DFT results

α-cristobalite SiO2(101) slab bearing 4.9 single silanols (≡Si-OH) per square nanometer of surface, band of the Hf-Cl stretch of Cl bonded to Hf (the higher in wavenumber of 2 such; one mode per cell) at the reacting site after the step O-HfCl3* + MeOH → O-HfCl2(OMe)* + HCl (earlier: HfCl4 binds at O-H and loses Cl as HCl), 1.6 nm² cell by rev-vdW-DF2 (remark: the product may have lower forms) -> average bond length for the stretching mode 2.348 Å